First-principles data

r2SCAN run on Rb2PdCl3I (space group Amm2), (110) surface, 8.2 Å film finished: E_vac − E_VBM = 5.4 eV
MS0 run on TaIrO4 (space group C2/m), (100) surface, 5.9 Å film finished: E_vac − E_VBM = 6.5 eV
HSE06 run on ZnPSeS2, 2D sheet finished: E_vac − E_VBM = 6.5 eV
HSE03 run on NiGaO3(110) surface (space group No. 148), slab thickness = 8.0 Å finished: E_vac − E_VBM = 8.5 eV
r2SCAN run on WSTe, neutral Vac_W center (12-fold site) in a sheet, 36-atom simulation cell finished: E_vac − E_VBM = 5.0 eV
LDA run on BiSb3Te6 (space group No. 6), 2D sheet, 2 layers thick finished: E_vac − E_VBM = 5.1 eV
HISS run on KLiCu2Cl4(001) surface (space group No. 23), slab thickness = 4.0 Å finished: E_vac − E_VBM = 7.0 eV
r²SCAN+D3(BJ)-ATM run on Li3NbO4 (space group Pmn21), (010) surface, 11.2 Å film finished: E_vac − E_VBM = 6.6 eV
LDA run on anatase TiO2 (space group I41/amd), (110) surface, 5.3 Å film finished: E_vac − E_VBM = 7.5 eV [observed: TiO2 (anatase, I41/amd): ionisation energy 7.3 eV (valence band maximum relative to vacuum)]
HSE06 run on RuFeP4 (space group P2/m), (110) surface, 9.7 Å film finished: E_vac − E_VBM = 5.1 eV
PBEsol run on germanium selenide, Al_Ge center in a sheet, dopant: Al, 6.25% (remark: doubtful) finished: E_vac − E_VBM = 4.7 eV
HISS run on MgZn2Te3(110) surface (space group No. 20), slab thickness = 17.7 Å finished: E_vac − E_VBM = 6.4 eV